N₂H₄ adsorbed on ethylbenzene-precovered Mo(110) (1.7 PhEt/nm²), 1.75 nm² cell, PhEt: ethylbenzene
functional: optB88-vdW//rev-vdW-DF2
remark: the same calculation in rev-vdW-DF2 missed its lab check on clean surfaces; the search may have missed a lower arrangement of the layer; the clean surface's cell may differ in width
change in adsorption energy from the clean surface (positive if weaker): 0.42 eV

Ru(C6H6)(chd) adsorbed on Ru(10-15) precovered with 11.8 H per nm², 1.69 nm² cell, chd: 1,3-cyclohexadiene
functional: RPBE//rev-vdW-DF2
remark: the same calculation in rev-vdW-DF2 missed its lab check on clean surfaces; an adsorbed state may be short-lived
change in adsorption energy from the clean surface (positive if weaker): 1.43 eV